PBEsol+D3(BJ) predicts that CdI2 (space group P-3m1, no. 164) (remark: doubtful: it includes the strain energy of another functional's geometry) has an E_form of -0.9 eV/atom. Experiment gives CdI2 (hexagonal) a formation enthalpy of -203.3 kJ/mol (298 K).
BEEF-vdW gives the (1 0 1) face of MoPt (space group P4/mmm, no. 123) (slab thickness = 11.3 Å) a D(E) averaged from about 0.2 eV below to about 0.2 eV above E_F of 1.137 states/eV per atom.
DFT-PBEsol predicts that UFe4Sn2 (space group P42/mnm, no. 136) (remark: doubtful) has a V/N of 16 Å³ per atom.
DFT-PBEsol predicts that BaCaGa6SiGe (space group Amm2, no. 38) has a D(E) averaged from about 0.4 eV below to about 0.4 eV above E_F of 0.273 states/eV per atom and a ΔE_mix vs. Amm2 Ba2Ga6SiGe and Amm2 Ca2Ga6SiGe of 6.203 meV per atom.
PBEsol+DMFT gives K2TiWN4 (space group I-4, no. 82) a maximum dynamically screened moment of a d shell in the paramagnetic state of 0.000 Bohr magnetons and a maximum instantaneous local moment of a d shell of 1.354 Bohr magnetons.
PBEsol+SOC gives the (100) surface of PrSF (space group P4/nmm) (3.9 Å film) a largest atomic spin magnetic moment of 1.880 Bohr magnetons and a largest orbital moment magnitude on any atom of 1.515 Bohr magnetons.
DFT-r2SCAN predicts that the (101) surface of ThCr2Si2-type BaRu2As2 (space group I4/mmm) (11.8 Å film) has a work function φ of 4.2 eV.
DFT-PBEsol gives the (100) surface of CaGa2SiN4 (space group I-42m) (7.4 Å film) a surface energy σ of 2.3 J/m2.
HLE16 gives S substituting for Se (S_Se) (site 5 of 5) in Hf2ZrSn2Se10 (space group P-3m1, no. 164) (1 of 30 replaced) a calculated largest energy gap near the Fermi level of 0.859 eV and a calculated energy gap between occupied and unoccupied states of 0.859 eV.
DFT-r2SCAN predicts that the (001) surface of BeP2 (space group P41212) (17.0 Å film) has a surface energy σ of 0.8 J/m2.
DFT-r2SCAN predicts that Ta2W5 (space group R-3m, no. 166) has a cell parameter a of 4.519 Å, a c lattice constant of 19.46 Å, a ρ of 18.54 g/cm³, an avg. NN distance r_NN of 2.735 Å and a minimum distance between any two atoms of 2.685 Å.
DFT (LDA) predicts that Ta3Al (space group Cmcm, no. 63) (remark: doubtful: it includes the strain energy of another functional's geometry) has an E_form of -0.1 eV/atom. Experiment gives Ta3Al (phase not stated) a formation enthalpy of -37.2 kJ/mol (298 K, Knudsen effusion mass spectrometry).